A surface O atom (bonded to 2 Hf, and to Hf of the adsorbate; 0.1 Å below the adsorbate-free surface's top heavy atom; O-Hf 2.05 to 2.15 Å, O-adsorbate Hf 2.03 Å; one of 2 alike) beside the adsorbed product of the step O-H* + O-Hf(NMe2)3* → (O)2Hf(NMe2)2* + HNMe2 (earlier: Hf(NMe2)4 binds at O-H and loses NMe2 as HNMe2) on hydroxylated monoclinic HfO2 (001) facet with 7.6 μ-OH groups per nm² (areal coverage of 0.95 per square nanometer) was studied in PBEsol ΔSCF on r2SCAN+rVV10 geometries (remark: its lab check passed, but had no case like this; the product may have lower forms), where its O 1s binding energy (referenced to the vacuum level of the adsorbate-free surface, calibrated to one measured line) equals 535.18 eV and its O 1s BE shift from the substrate signal equals -0.23 eV. A surface O atom (bonded to 3 Al, and to Ti of the adsorbate; 0.1 Å below the adsorbate-free surface's top heavy atom; O-Al 1.83 to 2.07 Å, O-adsorbate Ti 1.97 Å; one of 2 alike) beside intact adsorbed TiBr4 on clean α-Al2O3(0001) (areal coverage of 0.73 per square nanometer) was studied in HSE06 ΔSCF on r2SCAN+rVV10 geometries (remark: its lab check passed, but had no case like this; partly dissociated, with a bond stretched by over 18%), where its O 1s binding energy (referenced to the vacuum level of the adsorbate-free surface, calibrated to one measured line) equals 536.30 eV and its O 1s BE shift from the substrate signal equals 1.07 eV.